Simulation summary

TiNiGe (Pnma), compare: structure by RPBE against the same structure => RPBE energy relative to the lower-energy structure reported for its trial 11 meV atom⁻¹
Al1 O4 P1 (#63), compare: structure by RPBE against the same structure => RPBE energy relative to the lower-energy structure reported for its trial 144 meV atom⁻¹
BaNiSi (Pnma), compare: structure by RPBE against the same structure => RPBE energy relative to the lower-energy structure reported for its trial 8 meV atom⁻¹
Ba1 Ni1 P1 (#62), compare: structure by RPBE against the same structure => RPBE energy relative to the lower-energy structure reported for its trial 50 meV atom⁻¹